Calculated properties

1. Ge (P-3m1), substitutional Pd atom, 1 in 36: r²SCAN (remark: doubtful) substitution energy 0.55 eV